First-principles data

Within r²SCAN, MgSnSeTe in Ima2 is found to have a formation energy of -0.64 eV/atom.
Within PBE+U, Sr<sub>4</sub>MoVO<sub>8</sub> in Cmmm is found to have a formation energy of -2.89 eV/atom.
Within MACE-MPA-0 (machine-learned potential), CrTi<sub>5</sub>ZrN<sub>7</sub> in I4mm is found to have a formation energy of -1.54 eV/atom.
Within PBE, CdCo<sub>2</sub>O<sub>3</sub> in Cm is found to have a formation energy of -0.73 eV/atom.
Within PBEsol, Mg<sub>3</sub>Zn<sub>5</sub>O<sub>8</sub> in P3m1 is found to have a formation energy of -1.95 eV/atom.
Within MACE-MPA-0 (machine-learned potential), Ga<sub>4</sub>P<sub>2</sub>AsSb in R3m is found to have a formation energy of -0.30 eV/atom.
Within PBE, Ti4GeSi in P-6m2 is found to have a formation energy of -0.60 eV/atom.
Sn<sub>2</sub>BrI<sub>3</sub> in P3m1 was studied in SevenNet-l3i5+D3(BJ) (machine-learned potential), where its formation energy equals -0.86 eV/atom.
HfZr<sub>3</sub>S<sub>8</sub> in R-3m was studied in LDA (remark: doubtful: it includes the strain energy of another functional's geometry), where its formation energy equals -1.55 eV/atom.
LiInSe<sub>2</sub> in P-4m2 was studied in rSCAN (remark: doubtful: it includes the strain energy of another functional's geometry), where its formation energy equals -1.04 eV/atom.
Within SevenNet-l3i5+D3(BJ) (machine-learned potential), MgZn<sub>5</sub>O<sub>6</sub> in R3 is found to have a formation energy of -1.66 eV/atom.
CaZrCo4Si4 in C2/m was studied in LDA (remark: doubtful: it includes the strain energy of another functional's geometry), where its formation energy equals -0.72 eV/atom.
Within MACE-MPA-0 (machine-learned potential), CsInSe in Cmcm is found to have a formation energy of -0.45 eV/atom.
Within PBE, Mg<sub>3</sub>CdZn<sub>2</sub>O<sub>6</sub> in P3m1 (remark: doubtful: it includes the strain energy of another functional's geometry) is found to have a formation energy of -1.94 eV/atom.
AuMn<sub>2</sub>FeO<sub>4</sub> in Pmmm was studied in LDA, where its formation energy equals -0.90 eV/atom.
Within r²SCAN, Ba2HgB2O6 in R-3m is found to have a formation energy of -2.49 eV/atom.
Sr<sub>2</sub>TiSnO<sub>6</sub> in P4mm was studied in r²SCAN (remark: doubtful: it includes the strain energy of another functional's geometry), where its formation energy equals -2.98 eV/atom.
GeSiP2 in R3m was studied in rev-vdW-DF2, where its formation energy equals -0.04 eV/atom.
β-Ga<sub>2</sub>O<sub>3</sub> in C2/m was studied in r²SCAN (remark: doubtful: it includes the strain energy of another functional's geometry), where its formation energy equals -2.09 eV/atom. As measured, Ga2O3 (C2/m) has a formation enthalpy of -1083.3 kJ/mol (298 K).
EuCd<sub>3</sub>Zn<sub>8</sub> in I4<sub>1</sub>/amd was studied in PBE+U, where its formation energy equals -0.14 eV/atom.
InGaSe3 in C2/m was studied in WC (remark: doubtful: it includes the strain energy of another functional's geometry), where its formation energy equals -0.42 eV/atom.
YAl2BN4 in Pm was studied in PET-OMat-S (machine-learned potential), where its formation energy equals -1.16 eV/atom.
AlB3As4 in C2/m was studied in r²SCAN (remark: doubtful: it includes the strain energy of another functional's geometry), where its formation energy equals 0.22 eV/atom.
Within PET-OMat-S (machine-learned potential), IrCo<sub>2</sub>Ni in P3m1 is found to have a formation energy of 0.05 eV/atom.